r2SCAN predicts that Te at the Σ9 (221)[1-10] symmetric tilt grain boundary in fcc Ag (one solute atom per 0.76 nm²) (remark: this method missed its lab check) has a lowest segregation energy, referenced to a substitutional site in bulk Ag (negative values favour segregation) of -0.34 eV.